Computed values

- NiAl2 in I4/mmm, In substituting for Al (10-fold site), 1 in 20: hybrid DFT (HSE06) substitution energy 0.67 eV
- Rb4KF5 in I4/mmm, (1 0 0) surface, 5.9 Å thin film: hybrid DFT (HSE06) calculated smallest direct gap 5.728 eV
- TiAu8 in I4/mmm: DFT (r2SCAN) volume 17.4 Å³ per atom
- La3NPSb in P2_1/m, (0 1 0) surface, 12.9 Å thin film: AM05 ionization potential 2.62 eV
- YPtAs in P6_3/mmc, As_{Pt} (q = 0), 36-atom cell, chemical potentials of the pure elements: hybrid DFT (HSE06) (remark: doubtful: it includes the strain energy of another functional's geometry) defect formation energy 2.74 eV
- BaLaNO in R3m, (11-20) surface, 7.5 Å thin film: PBEsol+D3 electron affinity 1.21 eV
- Li6Be3Si2Ge in Imm2: optB88-vdW bulk modulus 62 GPa
- Au8Ge in I4/mmm, (1 1 0) surface, 6.2 Å thin film: HSE03 calculated band gap 0.00 eV
- La4As2TeS in Imma, (1 1 0) surface, 12.2 Å thin film: DFT (r2SCAN) surface energy 0.56 J/m²
- Sc5SbTe4 in I4/m, Br_{Te}, on 1 of 12 sublattice sites: r2SCAN+SOC density of states within about 0.4 eV of the Fermi level 0.734 states/eV per atom
- Sr4Sn2SbP3 in Cm: PET-OMat-S (machine-learned potential) transverse speed of sound in a polycrystal 1.723 km/s, elastic Debye temperature 185.6 K
- Zn3CdHg6S2Te8 in Cm: DFT (r2SCAN) density 6.880 g/cm³, mean distance to the nearest neighbour 2.664 Å, lattice constant a 36.60 Å, lattice constant b 4.457 Å, lattice constant c 7.704 Å, β of the conventional cell 94.05 °
- antiperovskite Ba3SnO, La_{Ba}, La doping level: 16.7%: DFT (r2SCAN) lattice constant a 5.400 Å, mean distance from the doped site to its 2 nearest neighbours 2.410 Å, change in volume per atom -3.695 %
- NaSnF2Br in P21/m: MS0 hole mass (harmonic mean over directions) 1.237 m_e
- Mg4Ta3TiN8 in R-3m, V_{Mg} (q = 0) (site 2 of 2), 32-atom supercell: MS1 density of states within about 0.4 eV of the Fermi level 0.244 states/eV per atom
- L12 TiPt3 in Pm-3m, Zr substituting for Ti, 25% Zr: DFT (r2SCAN) density of states within about 0.4 eV of the Fermi level 0.522 states/eV per atom
- lutetium orthotantalate in C2/m, (1 1 0) surface, 11.3 Å thin film: DFT (r2SCAN) electron affinity 2.27 eV
- AgSn2As3 in Cc: B3LYP volume 29.4 Å³ per atom
- ScZn2 in P63/mmc, neutral Zn vacancy (12-fold site), 36-atom cell, Zn-rich: SevenNet-l3i5 (machine-learned potential) defect formation energy 1.07 eV
- W3Mo2Ni in Amm2, (110) surface, 7.8 Å film: PET-OMat-S (machine-learned potential) surface energy 2.89 J/m²
- Hf3Pd4 in R-3, Nb_{Hf}, on 1 of 12 sublattice sites: DFT (r2SCAN) density of states within about 0.4 eV of the Fermi level 0.622 states/eV per atom
- YPtAg2 in I4/mmm, Mg_{Ag}, on 1 of 18 sublattice sites: DFT (r2SCAN) lattice constant a 4.066 Å, lattice constant c 9.159 Å, mean distance from the doped site to its 12 nearest neighbours 2.995 Å, change in volume per atom 0.469 %
- Zr6Co4AgAu in I4/mmm: MACE-MPA-0 (machine-learned potential) energy of formation -0.28 eV per atom
- Ru4Pt3 in I4/mmm, Ru_{Pt} (q = 0) (next to 8 Pt and 4 Ru), 35-site supercell, μ_Ru at the Ru-rich limit: hybrid DFT (HSE06) (remark: doubtful: it includes the strain energy of another functional's geometry) defect formation energy 0.51 eV